Calculated properties

Within optB88-vdW, NiCu [P-6m2] (remark: doubtful) is found to have a magnetic moment per atom of 0.06 μ_B/atom.
Within DFT (PBEsol), the Ni3Al4(001) surface [C2/m, no. 12] (t_film = 9.1 Å) (remark: doubtful: it includes the strain energy of another functional's geometry) is found to have an E_surf of 1.62 J/m2.
Within DFT (PBEsol), the (0001) surface of TiW2 [P-3m1] (11.0 Å film) is found to have a mean NN distance of 2.602 Å, a slab thickness between the outermost nuclei of 9.403 Å and a shortest interatomic contact of 2.452 Å.
A 2D sheet of HfZrTiSe6 [P312, no. 149] (1 ML) was studied in DFT (LDA) (remark: doubtful: it includes the strain energy of another functional's geometry), where its ΔHf equals -1.19 eV atom⁻¹.
A neutral Si-on-Sn antisite in SnSi5C6 [P3m1] (48-atom cell, from the pure elements) was studied in DFT (LDA) (remark: doubtful: it includes the strain energy of another functional's geometry), where its formation energy E_f equals -3.44 eV.
Within WC, a neutral vacancy on the Mg sublattice (V_Mg) (site 1 of 2) in Mg4Ta2Se9 [P-3c1, no. 165] (simulation box of 30 atoms) (remark: doubtful: the moment doesn't fit the electron count, so bands are partly filled on this k-mesh) is found to have a total magnetization of the cell of 0.580 μ_B and a largest local magnetic moment (spin contribution) of 0.031 μ_B.
Within DFT (PBE), the NiFe(010) surface [Cmmm, no. 65] (t_film = 10.8 Å) is found to have a work function of 4.61 eV.
Within DFT (PBEsol), the (100) facet of HfZrO4 (HZO) [P21, no. 4] (t_film = 10.1 Å) is found to have a conduction band minimum below the vacuum level of 3.72 eV.
A substitutional Br impurity at the S site (Br_S) in Zn2SSe [Pmn21, no. 31] (site fraction 1/8) was studied in PBE+D3(BJ) (remark: doubtful: it includes the strain energy of another functional's geometry), where its substitution energy E_sub equals 1.83 eV.
Within hybrid DFT (HSE06), the RuSeTe(100) surface [Pmn21, no. 31] (t_film = 9.9 Å) (remark: doubtful: the step to a band edge, which was taken from another method's bands, may not hold here) is found to have a calculated lowest direct band-gap energy E_dir of 0.894 eV.
Within DFT (PBEsol), the HfSiC2(11-20) surface [P63mc, no. 186] (t_film = 8.3 Å) (remark: doubtful: it includes the strain energy of another functional's geometry) is found to have an E_surf of 1.42 J/m2.
A neutral interstitial H atom (H_i) in beta-lithium nitride (Li-rich environment, 24 atoms per supercell) was studied in PBE+D3(BJ) (remark: doubtful: it includes the strain energy of another functional's geometry), where its formation energy E_f equals 1.07 eV.